DFT results

formula	case	functional	remark	result
isolated neutral H–Ge diatomic system	lowest-lying state found, taken as positive with the positive pole at Ge	scalar-relativistic r2SCAN	-	dipole moment function μ(R) at R = 0.25 Å 0.04 D; dipole moment function μ(R) at R = 0.3 Å 0.01 D; dipole moment function μ(R) at R = 0.35 Å -0.02 D; dipole moment function μ(R) at R = 0.4 Å -0.06 D; dipole moment function μ(R) at R = 0.45 Å -0.10 D; dipole moment function μ(R) at R = 0.5 Å -0.14 D
isolated neutral Si–Ag diatomic system	lowest-lying state found, taken as positive with the positive pole at Ag	scalar-relativistic r2SCAN	-	dipole moment function μ(R) at R = 0.5 Å 1.04 D; dipole moment function μ(R) at R = 0.6 Å 2.26 D; dipole moment function μ(R) at R = 0.7 Å 2.79 D; dipole moment function μ(R) at R = 0.8 Å 3.07 D; dipole moment function μ(R) at R = 0.9 Å 0.42 D; dipole moment function μ(R) at R = 1 Å 0.12 D
gaseous TaCl(OEt)	name: chloro(ethoxo)tantalum	ωB97M-V without VV10//ωB97X-D3(BJ)	a ground state's spin is unsure; spin-contaminated	dipole moment μ 3.74 D
isolated neutral B–I diatomic system	lowest-lying state found, taken as positive with the positive pole at I	scalar-relativistic r2SCAN	-	dipole moment function μ(R) at R = 1.8 Å 3.58 D; dipole moment function μ(R) at R = 2 Å 2.34 D
an isolated pair of neutral B and Ne atoms	lowest electronic state found, positive if the Ne end is positive	scalar-relativistic r2SCAN	-	dipole moment function μ(R) at R = 0.6 Å -3.28 D; dipole moment function μ(R) at R = 0.7 Å 3.99 D; dipole moment function μ(R) at R = 0.8 Å 4.53 D; dipole moment function μ(R) at R = 0.9 Å 4.65 D; dipole moment function μ(R) at R = 1 Å 4.56 D; dipole moment function μ(R) at R = 1.1 Å 4.38 D
gaseous GeMe3(Me-amd)	name: (N,N'-dimethylacetamidinato)trimethylgermane	ωB97M-V without VV10//ωB97X-D3(BJ)	-	dipole moment μ 1.82 D
gaseous [IrCl(PF3)2]2	-	PBE0-D3(BJ)	-	μ 0.02 D; ε_HOMO -7.31 eV; calculated frontier orbital energy gap 5.01 eV; E_ZPE 128.0 kJ/mol; standard molar entropy at 298 K 726 J/(mol K); harmonic ν̃ of the most intense IR band 943 cm-1
gaseous Se(tBu)2	-	PBE0-D3(BJ)	-	μ 1.49 D; ε_HOMO -5.87 eV; calculated frontier orbital energy gap 5.63 eV; E_ZPE 640.4 kJ/mol; standard molar entropy at 298 K 448 J/(mol K); harmonic ν̃ of the most intense IR band 3034 cm-1
an isolated pair of neutral B and Tl atoms	lowest electronic state found, positive if the Tl end is positive	scalar-relativistic r2SCAN	-	dipole moment function μ(R) at R = 1.1 Å 0.89 D; dipole moment function μ(R) at R = 1.2 Å 1.24 D; dipole moment function μ(R) at R = 1.3 Å 1.47 D; dipole moment function μ(R) at R = 1.4 Å 1.62 D; dipole moment function μ(R) at R = 1.5 Å 1.70 D; dipole moment function μ(R) at R = 1.6 Å 1.76 D
gaseous PF2	-	PBE0-D3(BJ)	-	μ 0.95 D; ε_HOMO -6.46 eV; calculated frontier orbital energy gap 3.99 eV; E_ZPE 12.4 kJ/mol; standard molar entropy at 298 K 263 J/(mol K); harmonic ν̃ of the most intense IR band 846 cm-1
gaseous Mo(OH)6	-	PBE0-D3(BJ)	-	μ 2.10 D; ε_HOMO -8.88 eV; calculated frontier orbital energy gap 5.55 eV; E_ZPE 223.9 kJ/mol; standard molar entropy at 298 K 391 J/(mol K); harmonic ν̃ of the most intense IR band 674 cm-1
gaseous Nb(tBu)F4	-	PBE0-D3(BJ)	-	μ 2.80 D; ε_HOMO -7.97 eV; calculated frontier orbital energy gap 5.22 eV; E_ZPE 340.5 kJ/mol; standard molar entropy at 298 K 468 J/(mol K); harmonic ν̃ of the most intense IR band 677 cm-1
an isolated pair of neutral Kr and Rh atoms	lowest electronic state found, positive if the Rh end is positive	scalar-relativistic r2SCAN	-	dipole moment function μ(R) at R = 0.7 Å 0.23 D; dipole moment function μ(R) at R = 0.8 Å -1.03 D; dipole moment function μ(R) at R = 0.9 Å -0.73 D; dipole moment function μ(R) at R = 1 Å 0.12 D; dipole moment function μ(R) at R = 1.1 Å 0.79 D; dipole moment function μ(R) at R = 1.2 Å 0.68 D
isolated neutral He–Ti diatomic system	lowest-lying state found, taken as positive with the positive pole at Ti	scalar-relativistic r2SCAN	-	dipole moment function μ(R) at R = 0.6 Å 2.34 D; dipole moment function μ(R) at R = 0.7 Å 2.51 D; dipole moment function μ(R) at R = 0.8 Å 2.30 D; dipole moment function μ(R) at R = 0.9 Å 1.83 D; dipole moment function μ(R) at R = 1 Å 1.21 D; dipole moment function μ(R) at R = 1.1 Å 0.85 D
gaseous W(CH3N(CH3)NH)Cl5	-	ωB97X-D3(BJ)	-	μ 8.76 D
isolated neutral Ti–Zn diatomic system	lowest-lying state found, taken as positive with the positive pole at Zn	scalar-relativistic r2SCAN	-	dipole moment function μ(R) at R = 1.1 Å -5.42 D; dipole moment function μ(R) at R = 1.2 Å -5.25 D; dipole moment function μ(R) at R = 1.3 Å -5.03 D; dipole moment function μ(R) at R = 1.4 Å -1.60 D; dipole moment function μ(R) at R = 1.5 Å -1.64 D; dipole moment function μ(R) at R = 1.6 Å -1.54 D
isolated neutral Cr–W diatomic system	lowest-lying state found, taken as positive with the positive pole at W	scalar-relativistic r2SCAN	-	dipole moment function μ(R) at R = 0.7 Å -0.15 D; dipole moment function μ(R) at R = 0.8 Å -1.66 D; dipole moment function μ(R) at R = 0.9 Å -1.69 D; dipole moment function μ(R) at R = 1 Å -1.74 D; dipole moment function μ(R) at R = 1.1 Å -1.82 D; dipole moment function μ(R) at R = 1.2 Å -1.64 D
gaseous LaCl2	name: lanthanum dichloride	ωB97M-V without VV10//ωB97X-D3(BJ)	-	dipole moment μ 4.91 D
gaseous W(CH3O)(OH)Cl4	-	ωB97X-D3(BJ)	-	μ 2.09 D
gaseous Mo(OSi(OH)(OSiH3)2)(OH)F4	-	ωB97X-D3(BJ)	-	μ 2.61 D
gaseous SnCl(OMe)	name: chloro(methoxo)tin	ωB97M-V without VV10//ωB97X-D3(BJ)	-	dipole moment μ 1.82 D
gaseous Mg(SiH3)2	name: bis(silyl)magnesium	ωB97M-V without VV10//ωB97X-D3(BJ)	-	dipole moment μ 0.00 D
isolated neutral V–Lu diatomic system	lowest-lying state found, taken as positive with the positive pole at Lu	scalar-relativistic r2SCAN	-	dipole moment function μ(R) at R = 1.3 Å -0.58 D; dipole moment function μ(R) at R = 1.4 Å -0.31 D; dipole moment function μ(R) at R = 1.5 Å 0.02 D; dipole moment function μ(R) at R = 1.6 Å 0.30 D; dipole moment function μ(R) at R = 1.8 Å 0.07 D; dipole moment function μ(R) at R = 2 Å -0.32 D
gaseous VI2	name: vanadium diiodide	ωB97M-V without VV10//ωB97X-D3(BJ)	-	dipole moment μ 0.00 D